Al(iPr-amd)Cl adsorbed on Al/Ni-terminated NiAl(110), iPr-amd: N,N'-diisopropylacetamidinate by rev-vdW-DF2 -> shortest bond from adsorbate Al to surface Ni 2.35 Å, shortest bond from adsorbate Al to surface Al 3.01 Å, shortest bond from adsorbate Cl to surface Al 2.57 Å, Al-C bond length within the adsorbate 2.36 Å, longest C-C bond length within the adsorbate 1.53 Å, longest Al-N bond length within the adsorbate 1.94 Å
AlCl₃ on the bare nickel (100) surface, coverage 1.04 per nm², intact by vdW-DF2 (remark: at best metastable, as a reacted form is lower in r2SCAN+rVV10) -> shortest bond from adsorbate Al to surface Ni 2.37 Å